[scalar-relativistic r2SCAN] H + O system (two neutral atoms in free space), CM-frame energies, classical scattering off the repulsive wall of the lowest electronic state found (remark: not checked against measurements): transport cross-section σtr at E = 100 eV = 0.373 Å², transport cross-section σtr at E = 300 eV = 0.151 Å², transport cross-section σtr at E = 1000 eV = 0.0381 Å²
[RPBE//rev-vdW-DF2] Mo(CH2CHCH2)Cp adsorbed on Mo(111) (remark: the same calculation in rev-vdW-DF2 missed its lab check): energy of formation from Mo(s), CH4(g) and H2(g) = 8.26 eV
[r2SCAN+rVV10//rev-vdW-DF2] CHCHC* dissociation into C2H2* and C* on the Ni/Si-terminated NiSi(111) surface (remark: not checked against measurements; the surface itself rearranges): ΔrE for separately adsorbed species = 0.05 eV
[ωB97M-V//ωB97X-D3(BJ)] the gas-phase dissociation GeCl2(NMe2)⁻ → GeCl(NMe2) + Cl⁻ (remark: not checked against measurements): reaction energy for dissociation at 0 K = 1.45 eV
[DFT (LDA)] vacancy-compensated Dy-doped HfO2 (monoclinic, P21/c) with 6.25% Dy on cation sites and 1.56% vacancies on O sites, fully relaxed Hf30Dy2O63 supercell, one special quasi-random structure: mean static dielectric constant at fixed strain = 17.1, smallest principal component of the clamped static dielectric tensor = 14.4, median principal value of the static relative permittivity tensor, constant strain = 17.7, highest principal static relative permittivity at constant strain = 19.4
[r2SCAN+rVV10] densified amorphous SiO2 network, reaction Si-O + HF → Si-F + H-O of one molecule with one Si-O bond, product of attack on Si with 4 O ligands, at one bond of length 1.65 Å selected for a low TS, leaving O attached to 2 Si at 124° relative to the bond (remark: the glass is a bond-switching model): separation between the Si under attack and the departing O = 3.02 angstrom, Si–F_mol distance at the attacked Si = 1.58 angstrom, interatomic distance between the reacting molecule's F and the migrating H = 2.45 angstrom, distance between the leaving-group oxygen and the transferring hydrogen = 0.97 angstrom
[DFT (r2SCAN)] ferroelectric LiTaO3, fluorine replacing oxygen: net atomic charge of F from Bader analysis, defect charge state +1 = -0.82 e
[r2SCAN ΔSCF] hexagonal GaN, beryllium replacing gallium, charge -1, atom: N with 1 Be at 1.83 Å and 3 Ga at 1.93 Å, 1.8 Å from the defect (remark: such values missed their lab check): N 1s core-level shift relative to the perfect crystal = -0.83 eV, initial-state N 1s binding-energy shift with respect to the pristine crystal = -0.87 eV, final-state relaxation contribution to the N 1s BE shift from the perfect-lattice value = 0.04 eV
[LAK on r2SCAN geometries] β-Ga2O3 (C2/m) containing Si_Ga defects at 9.5×10²⁰ cm⁻³ (2.5% of all Ga sites), neutral impurity under periodic boundary conditions, site surrounded by 4 O, cell held at the undoped r2SCAN lattice, without spin-orbit coupling (remark: not checked against measurements): M_rms·V_cell for dopant scattering of electrons (q = 0.67 Å⁻¹, states 1.19 eV from Ec) = 2 eV Å³
[transition-state theory with Eckart tunneling on PBE0-D3(BJ)//ωB97X-D3(BJ)] exchange reaction Rh(CH2CHCH2)3(g) + AlH(CH3)2(g) → RhH(CH2CHCH2)2(g) + Al(CH2CHCH2)(CH3)2(g) (remark: not checked against measurements): decadic logarithm of the reaction rate constant in cm³ per molecule per second at 100 °C in the high-pressure limit = -17.3, decadic logarithm of the reaction rate constant in cm³ per molecule per second at 200 °C in the high-pressure limit = -17.0, decadic logarithm of the reaction rate constant in cm³ per molecule per second at 300 °C in the high-pressure limit = -16.7, decadic logarithm of the reaction rate constant in cm³ per molecule per second at 400 °C in the high-pressure limit = -16.5
[HSE06 ΔSCF on r2SCAN+rVV10 geometries] hydroxylated monoclinic HfO2 (-111) facet with 2.3 terminal OH and 2.3 μ-OH groups per nm², O atom (in C5H13O2Si; bonded to C and Si, and to Hf of the surface; one of 2 alike) of the adsorbed product of the step O-H* + Si(nPr)(OMe)3 → O-Si(nPr)(OMe)2* + MeOH, coverage = 0.76/nm2 (remark: not checked against measurements; the product may have lower forms): core-level O 1s binding-energy shift (relative to O bonded to C and Si in gaseous Si(nPr)(OMe)3) = -0.49 eV
[HSE06 ΔSCF] m-phase ZrO2(001) on an amorphous SiO2 layer, Zr atom (bonded to 5 O at 1.88 to 2.22 Å; 1.3 Å into the monoclinic ZrO2 from the interface) in a stack (remark: atoms' shifts narrowly missed their lab check; one small model of the interface): Zr 3d core-level shift (CLS) referenced to the mean binding energy within the m-ZrO2 layer = -0.11 eV
[B3LYP-D4/C-PCM] first intermediate in the aqueous cleavage of the Si-O bond of SiF3-OSiH3 (a cluster model of SiO2) by water, 3 further explicit waters, in pure water, associative path; at this point: adduct: length of the Si–O bond to the leaving group = 1.646 angstrom
[r2SCAN+rVV10//rev-vdW-DF2] surface reaction HCN_ads → CN_ads + H_ads on single-crystal Ru(10-11) (remark: not checked against measurements): ΔrE for separately adsorbed species = -0.49 eV
[r2SCAN+rVV10//rev-vdW-DF2] the reaction TaCl* → Ta* + Cl* on N-terminated ε-TaN(10-11) (remark: the same calculation in rev-vdW-DF2 missed its lab check): Ea from the adsorbed reactant = 0.79 eV
[LAK on r2SCAN geometries] InGaZnO4 in the amorphous phase, O atom (bonded to 1 In and 3 Ga; 2.63 Å from the defect) at an O vacancy holding two H (charge +2; as one H on metal and a hydroxyl; the missing O was bonded to 2 In, 1 Ga and 1 Zn; nearest metals In at 2.0 Å, Zn at 2.1 Å, Ga at 2.3 Å, In at 2.8 Å and Zn at 3.2 Å) (remark: such values missed their lab check; a learned potential made the glass): ¹⁷O NMR quadrupolar coupling parameter C_Q = -2.73 MHz
[RPBE on r2SCAN geometries] cubic Ag [Fm-3m], (111) coherent twin boundary, 2% in-plane biaxial compression (remark: not checked against measurements): fault energy per unit area = 5.4 mJ/m²
[r2SCAN+rVV10] MoO2Cl2/Si0.5Ge0.5(100) adsorption system, clean p(2×2) substrate with buckled dimers, not dissociated, surface concentration 0.82E14 cm-2 (remark: one random arrangement of the alloy; at best metastable, as a reacted form is lower in r2SCAN+rVV10): adsorption-induced deformation energy of the surface = 0.89 eV, deformation energy of the adsorbate = 1.95 eV, interaction energy of the strained adsorbate and surface in the distortion/interaction analysis = -5.12 eV, Ec^nl contribution to E_ads = -0.34 eV, zero-point vibrational energy difference upon adsorption = 0.01 eV, highest adsorbate harmonic frequency = 1034 cm^-1
[optB86b-vdW on r2SCAN geometries] TiC [Fm-3m], dissolved Ag, rich limits set by the pure elements or spontaneous vacancies, ignoring other compounds (remark: not checked against measurements): equilibrium interstitial diffusion activation energy Q in the Ti-rich limit, measured from its lowest-energy site = 7.32 eV, equilibrium interstitial diffusion activation energy Q in the C-rich limit, measured from its lowest-energy site = 6.46 eV
[DFT (r2SCAN)] rutile SnO2, nitrogen–vacancy complex (N_O–V_O), lowest-energy structure taken separately for each charge (remark: not checked against measurements): trace of the relaxation volume tensor for q = +1, EF at the VBM = 3.0 Å³, relaxation volume for q = +1, EF at the CBM = 11.6 Å³, ∂E^f/∂ε_biax, (001) plane, tensile ε > 0, q = +1, EF = VBM = -17 meV/%, dE^f/dε under [100] uniaxial tension, charge state +1, EF = EV = -3 meV/%
[rev-vdW-DF2 with HSE06 band edges] alpha-AlF3, chlorine at an interstitial site, chemical potentials referenced to the elemental phases (remark: a lower state may be missing; the guest may have taken a host atom's site; not checked against measurements): defect formation enthalpy with the Fermi energy at midgap = 4.57 eV, preferred defect charge q with the electron chemical potential at mid-gap = -1 e
[HSE06 on r2SCAN geometries] SiGe (F-43m) with a substitutional antimony concentration of 1.5×10²¹ cm⁻³ (6.25% of the germanium sublattice), ordered alloy, neutral dopants in a periodic supercell, undoped r2SCAN lattice parameters, without SOC (remark: not checked against measurements; the sampled k-points may miss some valleys): Fermi level position above the CBM = 0.374 eV
[DFT (r2SCAN)] GSFE-curve midpoint (u/b = 0.5, b = 1/6[11-2]) on (111) in random fcc Cu0.917Zn0.083, segregation not included (remark: rough): expansion perpendicular to the fault plane = 0.05 angstrom
[rev-vdW-DF2] otherwise pristine 2×1-reconstructed silicon (001) surface, band of the bend of SiH bonded to Ge and two Si (the higher in wavenumber of 2 such; one mode per cell) at the reacting site before the step H* + Cl* → HCl(g) (at the two atoms of one dimer (Si-H and Ge-Cl)), A_cell = 2.4 nm²: harm. freq. = 597 cm^-1
[scalar-relativistic PBE0] P + As system (two neutral atoms in free space), energies in the center-of-mass system, collision at zero impact parameter, lowest state found (remark: not checked against measurements): turning-point distance for a collision energy of 1000 eV = 0.4986 angstrom, turning-point distance for a collision energy of 3000 eV = 0.3286 angstrom
[HISS + transition-state theory with a kT/h prefactor] V_O near the orthorhombic Hf0.5Zr0.5O2(100)/amorphous Al2O3 interface, 0.7 Å into the amorphous Al2O3 from interface 1, total charge +2, reaction: H in the O vacancy + H on a nearby anion → the vacancy + H2 (remark: one path at one site in one model; the reactants have a lower arrangement; not checked against measurements): log10 of the ZPE-corrected forward rate constant in s⁻¹ at 125 °C = 6.2, log10 of the ZPE-corrected forward rate constant in s⁻¹ at 400 °C = 9.2
[ωB97M-V/C-PCM//B3LYP-D4] the aqueous cleavage of the Si-O bond of Si(OSiH3)3-OH (a cluster model of SiO2) by HO2⁻ (keeping its O-O bond), 3 further explicit waters, etchant at 1 mol/L, associative path (remark: this method missed its lab check): activation free energy at 25 °C (largest rise from the reactants or any earlier minimum) = 72.1 kJ mol⁻¹, log10 of the per-bond transition state theory rate in s⁻¹ at 25 °C in 1 M etchant = 0.2
[rev-vdW-DF2//r2SCAN+rVV10] adsorbate-free GaN(10-10) with one In incorporated in the top layer at the closest like site not bonded to the reaction center, reaction NH3(g) → NH2* + H* (dissociative adsorption; NH2 goes to the Ga atom and H to the N atom) at two bonded surface atoms (bare Ga and bare N), lateral cell area of 1.32 nm² (remark: not checked against measurements): E_rxn (product vs. separated reactants) = -2.39 eV
[RPBE on rescaled r2SCAN geometries] single H atom inserted into amorphous TaN, in one cell, at the highest saddle of the easiest endless path, with nearby atoms Ta 1.73, Ta 1.80, N 1.88 Å away, without zero-point energy (remark: not checked against measurements; for H in metallic glasses such barriers are mostly above the measured ones; a learned potential made the glass): Ea for permeation from H2(g) per atom = 0.95 eV, Ea for diffusion = 1.06 eV
[HSE06 (partly with r2SCAN force constants) + T-matrix and Boltzmann transport] rutile GeO2 [P42/mnm], Sn on Ge's site, neutral, 1e20 defects/cm³, averaged over directions (remark: the same calculation in r2SCAN missed its lab check): κ_lat at 300 K with the defects modeled as pure mass disorder = 48.4 W/(m·K), phonon thermal conductivity at 300 K with defect-induced force-constant changes but no mass difference = 49.2 W/(m·K)
[r2SCAN+rVV10//rev-vdW-DF2] Ti(NH)Br3* → Ti(HBr)NBr2* on N/Ti-terminated TiN(100) (remark: the same calculation in rev-vdW-DF2 missed its lab check): Ea from the adsorbed reactant = 2.78 eV
[ωB97M-V//PBE0-D3(BJ)] gas-phase reaction SiH3(NHMe) → SiH4 + HN=CH2 (remark: not checked against measurements): enthalpy of reaction at 298 K = 149.8 kJ mol⁻¹, reaction Gibbs free energy at 298 K and 1 bar = 112 kJ mol⁻¹, reaction Gibbs free energy at 500 K and 1 bar = 86 kJ mol⁻¹, reaction Gibbs free energy at 700 K and 1 bar = 61 kJ mol⁻¹